DFT results

Rb2PrCl5 [Pnma, No. 62] / r2SCAN+rVV10 / root-mean-square displacement of Rb along one axis at 298 K 0.151 Å / root-mean-square displacement of Pr along one axis at 298 K 0.117 Å / root-mean-square displacement of Cl along one axis at 298 K 0.145 Å
ordered Ba0.75Sr0.25Te [Cmmm, No. 65] / r2SCAN+rVV10 / root-mean-square displacement of Ba along one axis at 298 K 0.111 Å / root-mean-square displacement of Sr along one axis at 298 K 0.116 Å / root-mean-square displacement of Te along one axis at 298 K 0.112 Å
AgAlSi3O8 [P-1, No. 2] / r2SCAN meta-GGA / root-mean-square displacement of Ag along one axis at 298 K 0.173 Å / root-mean-square displacement of Al along one axis at 298 K 0.084 Å / root-mean-square displacement of Si along one axis at 298 K 0.083 Å / root-mean-square displacement of O along one axis at 298 K 0.118 Å
weberite-type La3NbO7 [Pnma, No. 62] / r2SCAN meta-GGA / root-mean-square displacement of La along one axis at 298 K 0.080 Å / root-mean-square displacement of Nb along one axis at 298 K 0.069 Å / root-mean-square displacement of O along one axis at 298 K 0.108 Å
Ba2InSbO6 [Fm-3m, No. 225] / r2SCAN meta-GGA / root-mean-square displacement of Ba along one axis at 298 K 0.076 Å / root-mean-square displacement of In along one axis at 298 K 0.056 Å / root-mean-square displacement of Sb along one axis at 298 K 0.050 Å / root-mean-square displacement of O along one axis at 298 K 0.096 Å
zero-dimensional perovskite Cs4PbBr6 [R-3c, No. 167] / r2SCAN+rVV10 / root-mean-square displacement of Cs along one axis at 298 K 0.182 Å / root-mean-square displacement of Pb along one axis at 298 K 0.144 Å / root-mean-square displacement of Br along one axis at 298 K 0.175 Å
Ca2MoF8 [C2/m, No. 12] / r2SCAN+U / root-mean-square displacement of Ca along one axis at 298 K 0.097 Å / root-mean-square displacement of Mo along one axis at 298 K 0.084 Å / root-mean-square displacement of F along one axis at 298 K 0.116 Å
CdGaAsS [R3m, No. 160] / r2SCAN meta-GGA / root-mean-square displacement of Cd along one axis at 298 K 0.122 Å / root-mean-square displacement of Ga along one axis at 298 K 0.098 Å / root-mean-square displacement of As along one axis at 298 K 0.093 Å / root-mean-square displacement of S along one axis at 298 K 0.105 Å
AgMnVO4 [Pnma] / r2SCAN+U / root-mean-square displacement of Ag along one axis at 298 K 0.123 Å / root-mean-square displacement of Mn along one axis at 298 K 0.110 Å / root-mean-square displacement of V along one axis at 298 K 0.078 Å / root-mean-square displacement of O along one axis at 298 K 0.105 Å
Fe2Sn(PO4)3 [R-3c, No. 167] / r2SCAN+U (remark: Force constants that were fitted to randomly displaced supercells do give a clearly imaginary mode, which these waves may have missed) / root-mean-square displacement of Fe along one axis at 298 K 0.075 Å / root-mean-square displacement of Sn along one axis at 298 K 0.086 Å / root-mean-square displacement of P along one axis at 298 K 0.071 Å / root-mean-square displacement of O along one axis at 298 K 0.108 Å
YGa2 [P6/mmm] / r2SCAN meta-GGA / root-mean-square displacement of Y along one axis at 298 K 0.081 Å / root-mean-square displacement of Ga along one axis at 298 K 0.100 Å
Ba11In6O3 [I4/mcm] / r2SCAN meta-GGA / root-mean-square displacement of Ba along one axis at 298 K 0.137 Å / root-mean-square displacement of In along one axis at 298 K 0.131 Å / root-mean-square displacement of O along one axis at 298 K 0.127 Å
BaFe2(P2O7)2 [C2/c, No. 15] / r2SCAN+U / root-mean-square displacement of Ba along one axis at 298 K 0.130 Å / root-mean-square displacement of Fe along one axis at 298 K 0.072 Å / root-mean-square displacement of P along one axis at 298 K 0.071 Å / root-mean-square displacement of O along one axis at 298 K 0.098 Å
GdCuO2 [R-3m] / r2SCAN meta-GGA / root-mean-square displacement of Gd along one axis at 298 K 0.085 Å / root-mean-square displacement of Cu along one axis at 298 K 0.113 Å / root-mean-square displacement of O along one axis at 298 K 0.085 Å
CaGa2O4 [Pna21, No. 33] / r2SCAN meta-GGA / root-mean-square displacement of Ca along one axis at 298 K 0.093 Å / root-mean-square displacement of Ga along one axis at 298 K 0.079 Å / root-mean-square displacement of O along one axis at 298 K 0.098 Å
LiBa3IrO6 [C2/c, No. 15] / r2SCAN meta-GGA / root-mean-square displacement of Li along one axis at 298 K 0.155 Å / root-mean-square displacement of Ba along one axis at 298 K 0.084 Å / root-mean-square displacement of Ir along one axis at 298 K 0.064 Å / root-mean-square displacement of O along one axis at 298 K 0.096 Å
TiPdGe [P-62m, No. 189] / r2SCAN meta-GGA / root-mean-square displacement of Ti along one axis at 298 K 0.077 Å / root-mean-square displacement of Pd along one axis at 298 K 0.084 Å / root-mean-square displacement of Ge along one axis at 298 K 0.077 Å
Cs3Sr2PaS6 [C2/m] / r2SCAN+rVV10 / root-mean-square displacement of Cs along one axis at 298 K 0.140 Å / root-mean-square displacement of Sr along one axis at 298 K 0.103 Å / root-mean-square displacement of Pa along one axis at 298 K 0.084 Å / root-mean-square displacement of S along one axis at 298 K 0.106 Å
Tb2Co(SO4)2(TeO3)2 [P-1] / r2SCAN+U / root-mean-square displacement of Tb along one axis at 298 K 0.080 Å / root-mean-square displacement of Co along one axis at 298 K 0.083 Å / root-mean-square displacement of Te along one axis at 298 K 0.084 Å / root-mean-square displacement of S along one axis at 298 K 0.084 Å / root-mean-square displacement of O along one axis at 298 K 0.109 Å
MgCdS2 [R3m] / r2SCAN meta-GGA / root-mean-square displacement of Mg along one axis at 298 K 0.118 Å / root-mean-square displacement of Cd along one axis at 298 K 0.130 Å / root-mean-square displacement of S along one axis at 298 K 0.114 Å
α-Fe2O3 / r2SCAN+U / root-mean-square displacement of Fe along one axis at 298 K 0.063 Å / root-mean-square displacement of O along one axis at 298 K 0.070 Å
Nb3Sb2Te5 [I-43m, No. 217] / r2SCAN meta-GGA / root-mean-square displacement of Nb along one axis at 298 K 0.058 Å / root-mean-square displacement of Sb along one axis at 298 K 0.069 Å / root-mean-square displacement of Te along one axis at 298 K 0.069 Å
Cs3Tb2Br9 [R-3c, No. 167] / r2SCAN+rVV10 / root-mean-square displacement of Cs along one axis at 298 K 0.186 Å / root-mean-square displacement of Tb along one axis at 298 K 0.137 Å / root-mean-square displacement of Br along one axis at 298 K 0.174 Å
CdBeSe2 [I-42d] / r2SCAN meta-GGA / root-mean-square displacement of Cd along one axis at 298 K 0.117 Å / root-mean-square displacement of Be along one axis at 298 K 0.104 Å / root-mean-square displacement of Se along one axis at 298 K 0.094 Å